Computed values

Formula; Space group; System; Method; Remark; Result
RhPtPd6; #123; neutral vacant rhodium site, simulation box of 32 atoms; DFT-HSE06; -; DOS within ~0.4 eV of EF 1.194 states/eV per atom
Y3Cu3AlIn2; Amm2; -; mBEEF; -; DOS within ~0.4 eV of EF 0.484 states/eV per atom
Sc4RhPd2Ga; #166; -; SOGGA; -; DOS within ~0.4 eV of EF 0.634 states/eV per atom
C54 TiSi2; Fddd; Mo substituting for Si, 1 in 24; HSE03; -; DOS within ~0.4 eV of EF 0.348 states/eV per atom
Nb3CrAl2C2; P3m1; In substituting for Al (15-fold site), 1 in 8; rMS-RPBEl; -; DOS within ~0.4 eV of EF 0.473 states/eV per atom
Sr2AgGa; #11; neutral vacant strontium site (next to 4 Ag and 3 Ga), simulation box of 32 atoms; DFT-HSE06; -; DOS within ~0.4 eV of EF 0.588 states/eV per atom
MgGa3; #139; -; BEEF-vdW; -; DOS within ~0.4 eV of EF 0.360 states/eV per atom
Cr3Si-type trimolybdenum silicide; -; -; DFT-PBEsol; -; DOS within ~0.4 eV of EF 0.486 states/eV per atom
infinite-layer LaNiO2; -; silver-on-nickel substitution, 1-in-8 replacement; DFT-r2SCAN; -; "DOS within ~0.4 eV of EF 0.143 states/eV per atom; near-EF spin polarization 44.27 %; M_tot per cell 6.542 μB; maximum site-projected spin moment 1.150 μB"
Ta2NbSi3C6; P3m1; N substituting for C (site 6 of 6), 1 in 24; DFT-PBEsol; -; DOS within ~0.4 eV of EF 0.177 states/eV per atom
Ga4Al2P4SbAs; Cmmm; -; DFT-HSE06; -; DOS within ~0.4 eV of EF 0.355 states/eV per atom
MgMnIn4Se8; #160; -; DFT (LDA); not the ground state; "DOS within ~0.4 eV of EF 0.141 states/eV per atom; near-EF spin polarization 70.80 %; maximum site-projected spin moment 4.585 μB"
TaPt2Si3; Pmc21; -; r2SCAN+SOC; -; DOS within ~0.4 eV of EF 0.282 states/eV per atom
HfMoSn3Se10; #8; -; rev-vdW-DF2; -; DOS within ~0.4 eV of EF 0.392 states/eV per atom
ordered Sc2S0.5Se2.5; #12; neutral sulfur antisite on the selenium site (site 1 of 3), simulation box of 30 atoms; DFT-r2SCAN; -; DOS within ~0.4 eV of EF 0.110 states/eV per atom
LaAu4Sb; #216; -; revTPSS; doubtful; DOS within ~0.4 eV of EF 0.348 states/eV per atom